Computed values

| compound | symmetry | system | measured | method | formation enthalpy [eV per atom] |
|---|---|---|---|---|---|
| SbAsTe₃ | C2/m | - | - | r2SCAN+rVV10 | -0.05 |
| Ti₃CO₃ | P2₁/m | - | - | r²SCAN | -2.55 |
| Li2ZnSnTe4 | I-42m | - | - | r2SCAN+rVV10 | -0.63 |
| HfCs₂Cl₄F₂ | C2/m | - | - | r2SCAN+rVV10 | -2.84 |
| intermetallic Mn₂CoSn₃ | Cmmm | - | - | r²SCAN | -0.03 |
| TlVO3 | Pbcm | - | - | r²SCAN | -2.10 |
| Bi12BO20 | I23 | - | - | r²SCAN | -1.34 |
| CaSb₃O₇ | Pc | spin-restricted | - | r²SCAN | -1.74 |
| intermetallic MgAu₄In | Cmmm | - | - | r²SCAN | -0.33 |
| copper gallium tin selenide (Cu₃Ga₃SnSe₈) | P4̄ | - | - | r²SCAN | -0.54 |
| Li2Ga2GeS6 | Fdd2 | - | - | r²SCAN | -0.94 |
| intermetallic HfIrCu | Cmcm | - | - | r²SCAN | -0.68 |
| β-NaFeO2-type ZnGeN₂ | - | - | - | HSE | -0.26 |
| intermetallic Ni₂NbGa | P6₃/mmc | - | - | r²SCAN | -0.40 |
| alpha-GeTe | R3m | - | formation enthalpy = -33.5 kJ/mol, or -0.174 eV/atom | rev-vdW-DF2 | -0.10 |
| CuBC4N4 | P-43m | - | - | r²SCAN | 0.21 |
| scandium titanium oxide (Sc₂Ti₂O₇) | C2/c | - | - | r2SCANh | -3.57 |
| yttrium gold selenide (Y₂AuSe) | R3̄m | - | - | r²SCAN | -1.45 |
| N | R3̄c | - | - | r2SCAN+D4 | -0.04 |
| H-LaBO₃ | P2₁/m | - | - | r²SCAN | -3.33 |
| YTa3O9 | P21/m | - | - | r²SCAN | -3.31 |
| calcium nickel antimonide (CaNi₄Sb₂) | I4/mcm | - | - | r²SCAN | -0.38 |
| ZnCuAgSiTe₄ | I4̄ | - | - | HSE06+D3 | -0.19 |
| baddeleyite-type NbON | P2₁/c | - | - | r²SCAN | -1.99 |